DFT results

Ti2TaNbC4 (P4mm), titanium-site hafnium (Hf_Ti) (site 1 of 2), substitution level 1/8 by PET-MAD-S 1.6 (machine-learned potential) => substitutional energy -0.01 eV
KNbO3 (P4mm), Se substituting for O (next to 2 Nb), 1 in 24 by DFT (LDA) (remark: doubtful: it includes the strain energy of another functional's geometry) => substitutional energy 5.96 eV
Y5C (R-3m), carbon-site phosphorus (P_C), substitution level 1/4 by MACE-MPA-0 (machine-learned potential) => substitutional energy -1.65 eV
tetragonal AgInS2, silver-site silicon (Si_Ag), substitution level 1/10 by r2SCAN+D3(BJ)-ATM (remark: doubtful: it includes the strain energy of another functional's geometry) => substitutional energy 2.56 eV
MgY2N (P63/mmc), magnesium-site cadmium (Cd_Mg), substitution level 1/8 by PET-OMat-S (machine-learned potential) => substitutional energy -0.41 eV
γ-MoC (P-6m2), Sb substituting for Mo, 1 in 18 by r2SCAN+SOC (remark: doubtful: it includes the strain energy of another functional's geometry) => substitutional energy 5.95 eV
TiN3Cl3 (P-1), chlorine-site sulfur (S_Cl) (site 2 of 3), substitution level 1/12 by rVV10 => substitutional energy 2.49 eV
RuO2 (Pa-3), V substituting for Ru, 1 in 8 by DFT (r2SCAN) => substitutional energy -3.42 eV
Y7Ga3N2 (P2/m), gallium-site tin (Sn_Ga) (16-fold site), substitution level 1/6 by DFT (LDA) (remark: doubtful: it includes the strain energy of another functional's geometry) => substitutional energy -0.83 eV
Pt2Si (P31m), platinum-site calcium (Ca_Pt) (4-fold site), substitution level 1/18 by hybrid DFT (HSE06) => substitutional energy 1.17 eV
rhombohedral Sb2Te3 (R-3m), antimony-site lithium (Li_Sb), substitution level 1/14 by rVV10 => substitutional energy -0.64 eV
YRh2Pt (C2/m), platinum-site aluminum (Al_Pt) (site 1 of 2), substitution level 1/9 by hybrid DFT (HSE06) => substitutional energy -0.19 eV
Ruddlesden-Popper Sr2TiO4, strontium-site cadmium (Cd_Sr), substitution level 1/10 by vdW-DF3-opt2 (remark: doubtful: it includes the strain energy of another functional's geometry) => substitutional energy 4.84 eV
Sn6GeSi5 (Pm), tin-site aluminum (Al_Sn) (site 3 of 6), substitution level 1/12 by DFT (PBEsol) => substitutional energy 0.20 eV
Ba5Ga5Sn (P-6m2), barium-site hafnium (Hf_Ba) (14-fold site), substitution level 1/15 by DFT (PBEsol) => substitutional energy 1.81 eV
SrBi2O6 (P-31m), strontium-site barium (Ba_Sr), substitution level 1/6 by hybrid DFT (HSE06) (remark: doubtful: it includes the strain energy of another functional's geometry) => substitutional energy 0.03 eV
Ga3Al4BN8 (Cm), gallium-site lead (Pb_Ga) (site 2 of 2), substitution level 1/12 by r2SCAN+rVV10 (remark: doubtful: it includes the strain energy of another functional's geometry) => substitutional energy 5.40 eV
Ta3AlC2 (P63/mmc), V substituting for Ta (3-fold site), 1 in 24 by MACE-MPA-0 (machine-learned potential) => substitutional energy 0.08 eV
NbIr4Al5 (P4/mmm), Cd substituting for Al (site 3 of 3), 1 in 20 by DFT (LDA) (remark: doubtful: it includes the strain energy of another functional's geometry) => substitutional energy 2.65 eV
AlB2-type ScB2, boron-site gallium (Ga_B), substitution level 1/16 by AM05 (remark: doubtful: it includes the strain energy of another functional's geometry) => substitutional energy 2.32 eV
Pd4Ag5Sn3 (P3m1), silver-site cadmium (Cd_Ag) (site 2 of 5), substitution level 1/20 by hybrid DFT (HSE06) (remark: doubtful) => substitutional energy -0.12 eV
delafossite CuInO2 (R-3m), indium-site beryllium (Be_In), substitution level 1/7 by hybrid DFT (HSE06) (remark: doubtful: it includes the strain energy of another functional's geometry) => substitutional energy 0.38 eV
MgGeAs2 (I-42d), magnesium-site silver (Ag_Mg), substitution level 1/10 by DFT (r2SCAN) => substitutional energy 2.06 eV
rhombohedral MoB2, molybdenum-site magnesium (Mg_Mo), substitution level 1/8 by PET-OMat-S (machine-learned potential) => substitutional energy 1.92 eV
YNiAl5 (P4/mmm), yttrium-site scandium (Sc_Y), substitution level 1/4 by hybrid DFT (HSE06) => substitutional energy -0.03 eV
Mg2TeCl2 (R-3m), tellurium-site bismuth (Bi_Te), substitution level 1/7 by r2SCAN+D4 => substitutional energy 2.42 eV
LaPtNiAl (R3m), aluminum-site gallium (Ga_Al), substitution level 1/8 by DFT (PBEsol) => substitutional energy 0.21 eV
Ga6Ge5 (R-3c), Pb substituting for Ga, 1 in 36 by hybrid DFT (HSE06) (remark: doubtful: it includes the strain energy of another functional's geometry) => substitutional energy 1.29 eV
Ga2Se2Te (I41md), tellurium-site tin (Sn_Te), substitution level 1/8 by DFT (LDA) (remark: doubtful: it includes the strain energy of another functional's geometry) => substitutional energy 1.57 eV
Ti5In2 (C2/m), indium-site thallium (Tl_In), substitution level 1/8 by MACE-MPA-0 (machine-learned potential) => substitutional energy 0.55 eV
Bi2O2Te (I4/mmm), Se substituting for O, 1 in 10 by DFT (PBEsol) => substitutional energy 3.21 eV
Cs2NaBiCl6 (Fm-3m), I substituting for Cl, 1 in 18 by DFT (r2SCAN) => substitutional energy 1.05 eV